Relaxed structures from a DFT study of an O vacancy near the interface of Al2SiO5 on GaN(0001)

They can include metastable forms and reference structures, such as a clean host or a free molecule. Learned potentials proposed many of the starting structures, and made any amorphous part.

A periodic cell (Al30Ga75H4N75O75Si15, charge +1, net moment 1 μB), relaxed in HSE06:
274
Lattice="11.4785 0 0 -0.4415 11.47 0 0.5053 -0.5656 23.5528" pbc="T T T"
N 3.599 0.94 0.033
N 4.954 6.297 -0.002
N 0.997 10.143 0.05
N 0.485 1.671 0.081
N 2.706 3.979 0.107
N 8.082 5.545 0.085
N 10.29 7.85 0.071
N 7.234 8.583 0.067
N 9.384 10.864 0.092
Ga 8.465 0.707 0.525
Ga 5.403 1.497 0.478
Ga 7.594 3.732 0.569
Ga 4.52 4.52 0.585
Ga 1.426 5.318 0.64
Ga 9.874 6.013 0.624
Ga 6.689 6.81 0.644
Ga 3.622 7.548 0.551
Ga 5.86 9.832 0.579
Ga 2.814 10.577 0.61
Ga 2.259 2.207 0.702
Ga 10.72 3.01 0.689
Ga 0.586 8.341 0.673
Ga 8.935 9.074 0.734
Ga -0.331 11.384 0.728
N 8.462 0.69 2.499
N 5.397 1.452 2.472
N 7.597 3.744 2.534
N 3.607 7.574 2.546
N 5.84 9.885 2.542
N 2.291 2.2 2.625
N 10.689 2.989 2.62
N 4.511 4.503 2.56
N 1.419 5.305 2.59
N 9.817 6.045 2.58
N 6.714 6.812 2.598
N 0.55 8.343 2.604
N 8.934 9.104 2.649
N 2.75 10.629 2.568
N -0.357 11.386 2.646
Ga 6.704 0.192 3.181
Ga 3.645 0.936 3.202
Ga 8.906 2.47 3.189
Ga 5.828 3.231 3.171
Ga 2.746 4.008 3.196
Ga 11.136 4.78 3.228
Ga 8.036 5.532 3.196
Ga 4.936 6.296 3.181
Ga 1.875 7.072 3.24
Ga 10.26 7.824 3.242
Ga 7.144 8.596 3.219
Ga 4.072 9.349 3.189
Ga 0.994 10.125 3.245
Ga 9.339 10.899 3.239
Ga 0.527 1.706 3.259
N 6.698 0.187 5.147
N 8.904 2.468 5.147
N 5.815 3.234 5.136
N 4.928 6.303 5.144
N 3.619 0.941 5.166
N 0.521 1.705 5.2
N 2.725 4 5.155
N 11.122 4.77 5.171
N 8.024 5.539 5.155
N 1.85 7.072 5.184
N 10.238 7.84 5.188
N 7.131 8.605 5.175
N 4.054 9.362 5.158
N 0.967 10.131 5.192
N 9.335 10.898 5.187
Ga 11.547 -0.077 5.823
Ga 8.454 0.698 5.811
Ga 5.378 1.46 5.795
Ga 2.293 2.22 5.806
Ga 10.669 2.985 5.791
Ga 7.58 3.749 5.769
Ga 4.49 4.521 5.769
Ga 1.412 5.28 5.795
Ga 9.794 6.046 5.783
Ga 6.685 6.815 5.786
Ga 3.621 7.578 5.801
Ga 0.529 8.347 5.819
Ga 8.894 9.107 5.812
Ga 5.807 9.876 5.807
Ga 2.733 10.629 5.82
N 10.666 2.983 7.744
N 7.576 3.754 7.724
N 4.471 4.529 7.723
N 1.404 5.283 7.742
N 9.795 6.047 7.725
N 11.519 -0.078 7.781
N 8.444 0.698 7.774
N 5.364 1.464 7.757
N 2.273 2.215 7.775
N 6.67 6.826 7.751
N 3.609 7.579 7.753
N 0.52 8.356 7.766
N 8.875 9.105 7.777
N 5.787 9.881 7.779
N 2.706 10.625 7.791
Ga 5.796 3.273 8.342
Ga 8.018 5.555 8.316
Ga 6.68 0.191 8.392
Ga 3.602 0.939 8.397
Ga 0.495 1.704 8.393
Ga 8.904 2.49 8.372
Ga 2.72 4.014 8.384
Ga 11.119 4.77 8.352
Ga 4.907 6.295 8.409
Ga 1.847 7.068 8.38
Ga 10.229 7.831 8.361
Ga 7.106 8.602 8.414
Ga 4.024 9.339 8.427
Ga 0.925 10.137 8.43
Ga 9.313 10.883 8.425
N 8.03 5.583 10.246
N 8.909 2.508 10.337
N 5.789 3.302 10.28
N 11.128 4.764 10.302
N 1.843 7.067 10.311
N 10.237 7.823 10.294
N 6.665 0.199 10.386
N 3.604 0.935 10.366
N 0.474 1.694 10.365
N 2.704 4.011 10.351
N 4.892 6.283 10.372
N 7.054 8.621 10.414
N 3.998 9.324 10.41
N 0.873 10.161 10.41
N 9.258 10.88 10.399
Ga 7.566 3.824 10.841
Ga 5.365 1.524 10.901
Ga 2.255 2.219 10.899
Ga 1.396 5.309 10.945
Ga 9.798 6.05 10.857
Ga 6.665 6.785 10.93
Ga 0.515 8.325 10.937
Ga 5.719 9.908 10.949
Ga 11.435 -0.062 11.042
Ga 8.428 0.745 10.976
Ga 10.672 3.016 10.967
Ga 4.457 4.521 11.026
Ga 8.88 9.046 11.019
Ga 2.663 10.617 11.011
Ga 3.566 7.527 11.116
H 9.049 8.755 12.51
O 5.509 1.915 12.72
O 7.595 3.869 12.687
O 9.797 5.681 12.702
O 6.818 6.423 12.715
O 0.793 8.093 12.745
O 2.244 2.064 12.763
O 1.191 5.427 12.838
O 2.603 10.362 12.799
O 11.022 0.356 12.909
O 8.289 1.075 12.851
O 11.096 3.141 12.862
O 4.131 4.163 12.888
O 3.509 7.131 12.896
O 5.185 10.38 13.226
Al 7.12 2.329 13.403
Al 0.603 1.75 13.479
Al 11.149 4.817 13.466
Al 8.208 5.446 13.513
Al 3.905 2.232 13.56
Al 2.089 6.682 13.778
Al 9.43 0.166 13.912
O 7.901 10.097 13.95
Si 3.616 10.697 13.988
Si 0.4 8.802 14.166
Al 6.328 6.963 14.35
O 3.929 0.747 14.425
Si 4.219 4.736 14.424
Si 6.296 10.055 14.425
O 10.326 8.853 14.468
O 8.1 6.981 14.662
O 5.996 8.551 14.833
O 8.755 4.459 14.868
O 5.522 5.52 14.859
Al 8.681 8.627 14.876
O 0.814 1.674 15.142
O 7.048 2.428 15.085
O 4.034 3.216 15.102
O 2.919 5.509 15.069
O 1.038 7.5 15.051
O 11.228 5.168 15.244
O 3.407 9.887 15.368
O 6.531 -0.34 15.549
O 9.644 0.721 15.499
Si 9.803 4.702 15.992
O 8.478 9.311 16.421
Al 1.144 0.709 16.466
Al 0.103 6.722 16.456
O 0.813 10.447 16.516
Si 6.693 2.545 16.592
Al 3.613 2.425 16.753
O 10.149 3.283 16.753
O 1.9 3.434 16.916
Al 2.832 5.046 16.936
O 9.755 6.058 16.934
Al 2.896 10.511 16.926
O 2.816 0.84 17.041
O 5.334 1.691 16.974
Al 9.526 1.343 17.076
Al 6.215 0.034 17.167
O 6.779 3.94 17.323
O 1.502 6.149 17.395
O 11.23 8.144 17.417
O 7.657 1.427 17.508
Al 0.315 3.164 17.546
O 3.928 6.532 17.605
O 4.076 3.901 17.72
O 11.442 1.339 17.796
O 6.764 6.768 17.802
Si 0.557 9.443 17.784
O 2.186 9.046 17.942
Si 8.293 9.666 17.938
O 4.356 10.743 17.99
O 6.717 10.167 18.137
Al 8.508 6.656 18.239
O 9.516 -0.308 18.262
Al 2.476 7.325 18.383
Si 5.32 6.8 18.486
Al 5.591 4.052 18.62
O 8.649 8.354 18.801
O 11.41 4.073 18.968
O 0.057 10.308 19.024
O 9.28 2.497 19.128
Al 10.93 0.17 19.22
O 4.831 8.171 19.211
Al 5.303 9.824 19.154
O 8.926 5.237 19.251
Al 7.664 1.834 19.492
Si 9.892 4.008 19.521
O 5.346 5.546 19.556
O 6.246 2.822 19.674
O 2.096 7 19.999
O 7.32 0.288 20.215
O 10.76 0.919 20.885
O 5.397 10.009 20.956
O 10.279 3.725 21.148
O 1.757 -0.365 21.322
O 7.877 2.34 21.314
O 1.49 2.58 21.337
O 2.345 4.752 21.309
O 9.398 7.242 21.334
O 6.32 7.524 21.347
O 8.057 9.763 21.35
O 4.674 2.745 21.429
O 2.939 9.079 21.367
Si 6.316 3.042 21.525
O 6.71 4.592 21.519
Al 5.618 5.913 21.531
O 0.36 6.057 21.482
Si 2.377 6.389 21.466
O 4.019 6.718 21.522
O 0.226 8.665 21.454
Si 6.812 10.756 21.467
Al 9.571 2.142 21.647
Al 0.527 4.237 21.605
Al 4.6 8.461 21.593
Al 7.93 8.071 21.729
Al 0.889 1.014 21.779
Al 3.099 3.253 21.812
Si 1.521 9.601 21.827
Si 10.888 7.321 21.87
H 4.037 0.365 22.568
H 8.518 4.998 22.619
H 9.886 10.22 22.628
N 7.196 -0.363 23.243
N 6.354 2.699 23.407
N 2.31 6.541 23.381
N 9.505 1.919 23.494
N 11.694 4.176 23.522
N 4.632 8.764 23.514

A periodic cell (Al30Ga75H4N75O75Si15), relaxed in HSE06:
274
Lattice="11.4785 0 0 -0.4415 11.47 0 0.5053 -0.5656 23.5528" pbc="T T T"
N 3.585 0.929 0.038
N 0.991 10.139 0.047
N 0.467 1.667 0.063
N 2.696 3.968 0.096
N 8.074 5.555 0.083
N 10.282 7.852 0.07
N 7.235 8.605 0.059
N 9.378 10.874 0.083
Ga 8.457 0.73 0.497
Ga 5.384 1.497 0.498
Ga 7.573 3.734 0.548
Ga 3.635 7.539 0.541
Ga 10.685 3.006 0.649
Ga 4.51 4.518 0.586
Ga 1.42 5.303 0.637
Ga 9.871 6.012 0.621
Ga 6.692 6.825 0.634
Ga 5.846 9.836 0.568
Ga 2.814 10.56 0.598
Ga 2.242 2.197 0.695
Ga 0.585 8.335 0.663
Ga 8.935 9.085 0.731
Ga -0.335 11.384 0.721
N 8.469 0.691 2.481
N 5.396 1.447 2.48
N 7.598 3.741 2.518
N 3.616 7.564 2.538
N 5.846 9.883 2.533
N 2.291 2.195 2.619
N 10.687 2.982 2.595
N 4.511 4.499 2.557
N 1.427 5.297 2.587
N 9.824 6.042 2.576
N 6.721 6.811 2.589
N 0.56 8.335 2.594
N 8.945 9.102 2.645
N 2.756 10.62 2.559
N -0.348 11.381 2.638
Ga 6.714 0.189 3.173
Ga 3.644 0.927 3.199
Ga 8.908 2.469 3.177
Ga 5.833 3.229 3.166
Ga 2.751 3.999 3.199
Ga 11.142 4.769 3.217
Ga 8.043 5.526 3.187
Ga 4.944 6.29 3.177
Ga 1.884 7.065 3.236
Ga 10.272 7.819 3.237
Ga 7.154 8.594 3.211
Ga 4.079 9.341 3.182
Ga 1.002 10.118 3.239
Ga 9.347 10.901 3.229
Ga 0.527 1.703 3.252
N 6.718 0.183 5.135
N 8.921 2.464 5.135
N 5.832 3.229 5.126
N 8.045 5.525 5.146
N 4.946 6.291 5.136
N 4.072 9.351 5.147
N 3.631 0.932 5.158
N 0.537 1.697 5.196
N 2.744 3.991 5.157
N 11.142 4.762 5.163
N 1.869 7.064 5.18
N 10.265 7.83 5.182
N 7.156 8.595 5.163
N 0.987 10.123 5.186
N 9.361 10.892 5.174
Ga 11.571 -0.088 5.828
Ga 8.479 0.691 5.799
Ga 5.391 1.455 5.783
Ga 2.311 2.211 5.811
Ga 10.685 2.979 5.787
Ga 7.595 3.737 5.771
Ga 4.511 4.51 5.776
Ga 1.432 5.274 5.796
Ga 9.815 6.038 5.781
Ga 6.707 6.801 5.774
Ga 3.643 7.567 5.8
Ga 0.555 8.342 5.825
Ga 8.923 9.1 5.801
Ga 5.829 9.867 5.794
Ga 2.754 10.62 5.82
N 8.489 0.687 7.75
N 5.378 1.458 7.733
N 10.693 2.978 7.736
N 7.595 3.732 7.725
N 4.504 4.511 7.73
N 1.436 5.278 7.742
N 9.826 6.038 7.724
N 6.703 6.8 7.726
N 3.643 7.561 7.745
N 5.827 9.867 7.75
N 11.561 -0.093 7.791
N 2.304 2.205 7.78
N 0.565 8.356 7.774
N 8.928 9.094 7.756
N 2.743 10.614 7.784
Ga 8.046 5.533 8.313
Ga 6.709 0.193 8.357
Ga 3.635 0.921 8.411
Ga 0.521 1.698 8.389
Ga 8.933 2.475 8.372
Ga 5.817 3.244 8.372
Ga 2.752 4.007 8.392
Ga 11.152 4.761 8.352
Ga 4.944 6.28 8.409
Ga 1.885 7.062 8.394
Ga 10.276 7.824 8.366
Ga 7.154 8.579 8.375
Ga 4.068 9.326 8.425
Ga 9.346 10.869 8.425
Ga 0.98 10.134 8.463
N 8.068 5.542 10.241
N 6.701 0.221 10.286
N 8.948 2.491 10.331
N 5.807 3.253 10.322
N 11.17 4.756 10.301
N 1.89 7.063 10.326
N 10.312 7.809 10.303
N 7.147 8.566 10.322
N 3.626 0.911 10.384
N 0.501 1.697 10.352
N 2.739 4.009 10.358
N 4.941 6.258 10.367
N 4.067 9.298 10.373
N 9.305 10.86 10.407
N 0.958 10.169 10.464
Ga 9.831 6.036 10.84
Ga 2.283 2.213 10.885
Ga 7.593 3.785 10.855
Ga 6.717 6.773 10.911
Ga 5.838 9.877 10.912
Ga 11.483 -0.056 11.039
Ga 8.435 0.719 10.954
Ga 5.385 1.46 10.953
Ga 10.699 3.012 10.967
Ga 1.434 5.307 10.954
Ga 0.581 8.328 10.977
Ga 8.921 9.016 11.006
Ga 4.496 4.506 11.061
Ga 3.635 7.525 11.116
Ga 2.788 10.577 11.083
H 9.095 8.652 12.491
O 5.919 10.287 12.643
O 2.209 2.106 12.744
O 7.56 3.807 12.702
O 9.798 5.66 12.682
O 6.864 6.401 12.7
O 8.321 1.075 12.822
O 5.403 1.766 12.833
O 0.985 8.248 12.782
O 11.094 0.385 12.902
O 11.099 3.173 12.872
O 4.171 4.164 12.905
O 1.184 5.477 12.854
O 3.565 7.078 12.885
O 3.109 10.35 12.87
Al 7.078 2.244 13.415
Al 0.597 1.8 13.516
Al 11.149 4.844 13.476
Al 8.209 5.416 13.485
Al 3.796 2.087 13.655
Al 2.162 6.665 13.791
Al 9.493 0.182 13.867
O 8.14 10.083 13.964
Si 6.451 10.037 14.105
Si 0.73 8.968 14.236
Al 6.412 7.019 14.329
Si 4.291 4.714 14.435
Si 2.665 10.593 14.387
O 10.638 9.106 14.505
O 3.202 0.727 14.614
O 8.213 7.078 14.591
O 5.965 8.615 14.665
O 5.576 5.558 14.84
Al 8.959 8.682 14.803
O 8.746 4.493 14.878
O 7.096 2.396 15.084
O 4.049 3.173 15.116
O 2.975 5.482 15.1
O 1.183 7.553 15.083
O 6.491 -0.305 15.158
O 0.722 1.767 15.198
O 11.197 5.253 15.252
O 9.689 0.76 15.442
O 3.52 10.215 15.821
Si 9.768 4.766 16.019
Al 0.124 6.761 16.41
O 8.654 9.271 16.373
Al 1.091 0.84 16.544
Al 5.622 -0.392 16.63
Si 6.663 2.427 16.579
O 0.798 10.563 16.722
O 5.292 1.511 16.826
Al 3.609 2.425 16.799
O 10.108 3.373 16.831
Al 9.486 1.363 16.99
O 1.809 3.5 16.974
Al 2.802 5.063 16.958
O 9.709 6.113 16.952
O 6.604 3.877 17.226
O 2.692 0.974 17.323
O 1.474 6.183 17.413
O 11.17 8.163 17.36
Al 2.684 10.636 17.364
O 7.772 1.607 17.529
Al 0.242 3.24 17.658
O 3.896 6.62 17.698
O 6.718 6.767 17.739
O 11.318 1.393 17.846
O 4.026 3.908 17.752
Si 8.171 9.705 17.793
O 6.557 10.129 17.751
Si 0.41 9.45 17.878
O 2.027 9.07 18.148
O 9.38 -0.273 18.215
Al 8.446 6.729 18.215
O 4.235 10.792 18.186
Al 2.412 7.337 18.442
Si 5.328 6.9 18.525
Al 5.578 4.092 18.604
O 8.475 8.444 18.772
O 11.323 4.094 19.115
O 11.309 10.264 19.106
Al 10.765 0.178 19.222
Al 5.466 10.058 19.204
O 8.845 5.305 19.262
O 4.985 8.308 19.268
Al 7.543 1.729 19.391
O 9.172 2.539 19.445
O 6.201 2.818 19.646
Si 9.782 4.084 19.639
O 5.383 5.592 19.556
O 7.102 0.079 19.973
O 2.072 6.97 20.047
O 10.696 0.905 20.886
O 5.349 10.022 21.071
O 1.739 -0.372 21.31
O 7.671 1.988 21.341
O 1.423 2.575 21.324
O 10.151 3.813 21.268
O 2.324 4.734 21.32
O 9.389 7.304 21.312
O 8.031 9.839 21.348
O 4.611 2.628 21.42
O 6.348 7.497 21.362
O 2.921 9.04 21.375
Al 9.445 2.148 21.524
Si 6.243 2.94 21.516
O 6.689 4.484 21.506
Al 5.66 5.878 21.517
O 0.302 6.04 21.483
Si 2.408 6.365 21.497
O 4.045 6.685 21.509
Al 4.604 8.441 21.541
O 0.222 8.66 21.454
Si 6.753 10.792 21.479
Al 0.471 4.24 21.599
Al 7.926 8.129 21.718
Al 0.834 0.996 21.759
Al 3.053 3.216 21.804
Si 1.515 9.594 21.825
Si 10.874 7.324 21.867
H 4.038 0.364 22.572
H 8.537 5.005 22.617
H 9.888 10.227 22.619
N 7.177 -0.342 23.251
N 9.47 1.936 23.424
N 6.317 2.692 23.42
N 2.314 6.529 23.377
N 11.69 4.177 23.527
N 5.471 5.719 23.539
N 4.628 8.745 23.503
